Computed values

| formula | space group | case | functional | remark | result |
|---|---|---|---|---|---|
| Os | P63/mmc | isolated [10-10] wire in vacuum, 0.87 nm in diameter,, 20 atoms per repeat, 300 K, current along the wire | PBEsol + non-self-consistent spin-orbit coupling on rescaled r²SCAN geometries | not checked against measurements; functionals differ widely on its moments | ballistic quantum conductance at ΔEF = -0.2 eV 3.30 G₀; ballistic quantum conductance at ΔEF = -0.1 eV 4.56 G₀; ballistic quantum conductance at ΔEF = +0.1 eV 4.99 G₀; ballistic quantum conductance at ΔEF = +0.2 eV 4.94 G₀ |
| polar orthorhombic (Pca21) ZrO2 with Sc on 6.25% of the cation sites and Ta on 6.25% of the cation sites | - | stress-free, one quasi-random Zr28Sc2Ta2O64 cell, uniform polarization reversal with the polar and spacer layers swapping roles | DFT-r2SCAN | not checked against measurements | relative energy of the reversed state (initial state = 0, dopants not redistributed) 1.2 meV per formula unit; c-axis spontaneous polarization, half the polarization change on switching 51.7 μC/cm² |
| wurtzite Al0.75Sc0.25N with Lu on 12.5% of the cation sites | - | stress-free, one quasi-random Al30Sc12Lu6N48 cell | r²SCAN+rVV10 | - | effective coordination of Al atoms 4.0; mean bond distance of Al to its bonded neighbours 1.910 angstrom; effective coordination of Lu atoms 4.1; mean bond distance of Lu to its bonded neighbours 2.162 angstrom; effective coordination of Sc atoms 4.0; mean bond distance of Sc to its bonded neighbours 2.089 angstrom |
| silyl-transfer reaction WF6 + SiHCl3 → W(SiCl3)F5 + HF in the gas phase | - | - | ωB97M-V//ωB97X-D3(BJ) | - | κ_Eck at 100 °C for the highest-lying TS 1.9; κ_Eck at 200 °C for the highest-lying TS 1.4; κ_Eck at 300 °C for the highest-lying TS 1.3; κ_Eck at 400 °C for the highest-lying TS 1.2 |
| F-decorated N vacancy close to the interface of Si3N4 on Si(001) | - | 0.1 Å into the Si from interface 1 | TASK | one site in one model; shallow levels aren't counted | stable charge q for EV ≤ EF ≤ EC of Si 0.00 e |
| amorphous In-Ga-Zn-O (In:Ga:Zn = 2:1:2) | - | O atom (bonded to 1 In, 1 Ga and 2 Zn at 1.82 to 2.17 Å), defect-free, quenched sample 1 | r²SCAN with semicore states | such values missed their lab check; a learned potential made the glass | ¹⁷O quadrupole coupling C_Q (eQV_zz/h) -1.82 MHz |
| C | Fd-3m | B migration by the interstitial mechanism, path: the lowest for long-range travel, charge -1 | DFT-r2SCAN | - | migration energy 4.04 eV |
| neutral Fe atom interacting with a neutral Cu atom in vacuum | - | lowest electronic state found, spin-unrestricted | scalar-relativistic MP2 | less sure, as one determinant describes the pair poorly; unlike r2SCAN's | number of excess majority-spin electrons at a distance of 1 Å 1 |
| N-for-O substitution in amorphous In-Ga oxide with 2 In to every 1 Ga | - | at an O site originally bonded to In at 2.08 Å, In at 2.14 Å, In at 2.15 Å, In at 2.40 Å | DD-PBE0 | a learned potential made the glass; not checked against measurements, and a related check on crystals missed; a single hole may be bound too weakly; one site in one model | effective Hubbard correlation energy U of the defect 0.62 eV |
| neutral P atom interacting with a neutral Sc atom in vacuum | - | lowest electronic state found, spin-unrestricted | scalar-relativistic CCSD(T) | unlike r2SCAN's | number of excess majority-spin electrons at a distance of 0.7 Å 4; number of excess majority-spin electrons at a distance of 1.1 Å 0.00; number of excess majority-spin electrons at a distance of 1.2 Å 0.00; number of excess majority-spin electrons at a distance of 1.6 Å 2 |
| wz-AlN:Zn,Ti with 12.5% Zn and 12.5% Ti as percentages of all cation sites | - | stress-free, one quasi-random Al36Zn6Ti6N48 cell, uniform polarization reversal through the layered hexagonal structure | r²SCAN+rVV10 | - | mean anion shift relative to the cation sublattice 1.159 angstrom; mean effective charge of an anion over its switching displacement -3.00 e |
| the reactant complex of the gas-phase ligand exchange MoBr4 + SiH2Cl2 → MoBr3Cl + SiH2BrCl | - | triplet | ωB97M-V//ωB97X-D3(BJ) | not checked against measurements | H_rel (298 K, separated reactants as zero) -11.1 kJ/mol |
| amorphous In-Ga-Zn-O (In:Ga:Zn = 5:1:3) | - | In atom (bonded to 5 O; 3.78 Å from the defect) at an O vacancy holding one H (charge +1; as H on metal; the missing O was bonded to 3 In and 1 Zn; nearest metals Zn at 1.6 Å, In at 2.1 Å, In at 2.6 Å, Zn at 3.0 Å and In at 3.0 Å) | LAK on r²SCAN geometries | such values missed their lab check, which had only other elements; a learned potential made the glass | ¹¹⁵In quadrupolar coupling constant C_Q -215 MHz |
| amorphous InGaZnO4 quenched at 3 K/ps | - | O atom (bonded to 2 In, 1 Ga and 1 Zn; 3.76 Å from the defect) at interstitial H (charge -1; as a hydroxyl; nearest metals Zn at 2.3 Å, Ga at 2.3 Å, In at 2.5 Å, Ga at 2.8 Å and In at 2.8 Å) | DFT-r2SCAN | not checked against measurements; a learned potential made the glass; it may ionize in a larger cell; metals trap two of the electrons, and in HSE06 such forms are almost never as stable as charge +1; without the cell's charged background, about 0.2 eV higher per unit of positive charge; with the core hole its sign may differ | O 1s binding energy shift in the initial-state approximation, relative to the O mean in the pristine film -0.03 eV; ΔEB(O 1s, initial state) with respect to the same site in the defect-free cell 0.00 eV |
| Mo | Im-3m | free-standing 0.89 nm thick (110) film, 4 atomic layers, 300 K, current along [001] | RPBE on rescaled r²SCAN geometries | not checked against measurements | ballistic electrical conductance per unit transverse length 20.0 G₀/nm; ballistic electrical conductance divided by cross-section area 1.73 ×10¹⁵ S/m²; per-area ballistic conductance ratio (G/A)/(G/A)_bulk 1.39; conductivity ratio σ/σ_bulk assuming equal, constant relaxation times 1.17 |
| F-terminated amorphous Al2O3 (7.2 F nm⁻²) | - | C atom (bonded to 3 H and C; C-C 1.53 Å) of intact adsorbed AlEt3, coverage 0.90 per nm² | HSE06 ΔSCF on r²SCAN+rVV10 geometries | not checked against measurements; one small patch, and a learned potential made the glass; the surface is metastable, as it has a lower form; partly dissociated, with a bond stretched by over 18%; a bond of the surface opens | C 1s binding energy shift relative to C bonded to 3 H and C in gas-phase AlEt3 0.65 eV |
| appearance of Cl⁺ from gaseous CrO2Cl under electron impact (co-products: CrO2 + 2 e⁻) | - | - | r²SCAN-D4//ωB97X-D3(BJ) | not checked against measurements; the double hybrid and the other functionals disagree | 0 K thermochemical threshold energy 17.11 eV |
| an isolated pair of neutral As and Cd atoms | - | lowest electronic state found, relative to the separate atoms | scalar-relativistic CCSD(T) | not checked against measurements | energy relative to the separated atoms at R = 2.4 Å 0.288 eV; energy relative to the separated atoms at R = 2.6 Å 0.022 eV |
| bixbyite In2O3 | Ia-3 | Fe on In's site, on the In site with 6 O neighbours at a mean 2.18 Å, net spin 3 μB at charge +2 and 4 μB at charge +1, in a metastable form at charge +1 | DFT-r2SCAN | a lower electronic state was found; the host also self-traps holes; such barriers missed their lab check, and real ones can be far lower | classical hole-capture energy barrier from the crossing of the configuration-coordinate curves, initial charge +1 0.06 eV |
| reaction RuO(chd)* → Ru(chd)* + O* on Ru(0001) | - | chd: 1,3-cyclohexadiene | harmonic transition-state theory on r²SCAN+rVV10//rev-vdW-DF2 | the same calculation in rev-vdW-DF2 missed its lab check on barriers; the barrier may be far too high, as the path may not begin at the reactant's lowest pose | base-10 logarithm of the forward reaction rate constant in s⁻¹ at 200 °C 6.9; base-10 logarithm of the forward reaction rate constant in s⁻¹ at 300 °C 8.1; base-10 logarithm of the forward reaction rate constant in s⁻¹ at 400 °C 8.9; log10 of the backward rate constant in site⁻¹ s⁻¹ at 300 °C and unit coverages 6.0 |
| Co(0001) with an adatom | - | reaction Co(CH3COO)2* → Co(CH3COO)2(g) at the added Co atom (originally bonded to 3 Co), 1.31 nm² cell | r²SCAN+rVV10 | not checked against measurements; another spin state is close in energy | E_des of the etch product 3.81 eV |
| dehydrated surface of amorphous SiO2 bearing strained, exposed Si centers and 1.4 free OH groups per square nanometer | - | reaction SiCl4 → SiCl3* + Cl* (opening one of the surface's Si-O bonds), 1.45 nm² cell | optB88-vdW//r²SCAN+rVV10 | not checked against measurements; one patch of a glass that a learned potential made; the slab has a lower form | final-state energy with products adsorbed, relative to reactants at infinite separation -1.42 eV |
| RhH(PF3)4* + H* → Rh(PF3)4* + H2* on Rh(111) | - | - | rev-vdW-DF2 | this method puts whole depositions too far uphill; an adsorbed state has a lower form, perhaps behind a barrier | reaction energy at infinite separation of the adsorbed species -0.63 eV |
| gas-phase bond fission of (CH2SiH3)2 yielding SiH3CHCH2SiH3 + H | - | parent molecule: 1,4-disilabutane | PBE0-D3(BJ)//ωB97X-D3(BJ) | not checked against measurements | bond dissociation energy at 0 K 3.86 eV |
| a-In-Ga-O (cation ratio In:Ga = 1:1) | - | Ga atom (bonded to 4 O; 3.52 Å from the defect) at an O vacancy holding one H (charge +1; as H on metal; the missing O was bonded to 2 In and 1 Ga; nearest metals In at 1.8 Å, In at 2.0 Å, Ga at 2.8 Å, In at 3.6 Å and Ga at 3.7 Å) | LAK on r²SCAN geometries | such values missed their lab check; a learned potential made the glass; includes a lasting rearrangement of the glass | ⁷¹Ga C_Q -3.9 MHz |
| a-HfO2 with a surface OH coverage of 6.7 per nm² | - | reaction Hf(NEtMe)4 → HfC12H32N4(H)* (in which the surface's O-H bond parts, with what it took from the surface in brackets; Hf(NEtMe)4 = tetrakis(ethylmethylamido)hafnium) at a full inhibitor layer of trimethoxy(propyl)silane (bound by Si(nPr)(OMe)3 + H* → SiC5H13O2* + CH4O; 2.5 per nm²), 1.19 nm² cell | optB88-vdW//r²SCAN+rVV10 | not checked against measurements; an unconfirmed saddle; one patch of a glass that a learned potential made | transition-state energy relative to the separated reactants 0.99 eV; energy barrier with respect to the adsorbed state 2.04 eV; transition-state destabilization by the inhibitor (positive if raised), inhibited minus uninhibited surface at their respective best sites 2.72 eV |
| gaseous Si3Cl8 | - | name: octachlorotrisilane | B2GP-PLYP-D3(BJ)//ωB97X-D3(BJ) | not checked against measurements | vertical first electron affinity 0.39 eV; anion VDE 2.70 eV |
| neutral Sn atom interacting with a neutral Ta atom in vacuum | - | lowest electronic state found | scalar-relativistic r²SCAN | - | energy of the HOMO with the atoms 0.4 Å apart -4.96 eV; energy of the HOMO with the atoms 0.45 Å apart -4.82 eV; energy of the HOMO with the atoms 0.5 Å apart -4.60 eV; energy of the HOMO with the atoms 0.6 Å apart -4.90 eV; energy of the HOMO with the atoms 0.7 Å apart -4.59 eV; energy of the HOMO with the atoms 0.8 Å apart -4.49 eV |
| β-Si3N4(0001) surface with 6.0 NH2 and 6.0 NH groups per nm² | - | etch step (*N)2(*NH)Si(NH2) + HF(g) + NH3(g) → (*N)(*NH)SiF(NH2) + *NH + NH3(g) (HF breaking the Si-N back bond (to *N), with NH3 as the proton's relay), 1.50 nm² cell | HSE06-D3(BJ)//r²SCAN+rVV10 | not checked against measurements | co-adsorption energy of both molecules before reaction (negative if bound) -1.17 eV |
| interstitial H in a heterostructure of amorphous SiO2 between TiN(001) electrodes carrying 1.7 extra O per square nanometre | - | 2.0 Å from the electrode's outer plane at interface 1, 8.6×10¹³ per cm² | LAK | one site in one model | Bader electron transfer from the defect to the electrode -0.69; Bader partial charge of H -0.71 e |
| the aqueous cleavage of the Si-O bond of Si(OSi(OH)3)2(OH)-OSi(OH)3 (a cluster model of SiO2) by HF | - | 3 further explicit waters, etchant at 1 mol/L, associative path | ωB97M-V/C-PCM//B3LYP-D4 | this method missed its lab check | Gibbs free energy barrier at 25 °C (largest rise from the reactants or any preceding minimum) 67.3 kJ/mol; per-bond log10 TST rate (rate in s⁻¹) for 1 M etchant at T = 25 °C 1.0 |
| amorphous In-Ga oxide (In:Ga = 1:5) | - | O atom (bonded to 3 Ga; 2.77 Å from the defect) at interstitial H (charge -1; as a hydroxyl; nearest metals Ga at 2.6 Å, Ga at 2.6 Å, In at 2.8 Å, Ga at 3.1 Å and Ga at 3.1 Å) | DFT-r2SCAN | such values missed their lab check; a learned potential made the glass; metals trap two of the electrons, and in HSE06 such forms are almost never as stable as charge +1 | ¹⁷O quadrupole coupling C_Q (eQV_zz/h) 4.74 MHz; EFG tensor asymmetry 0.68 |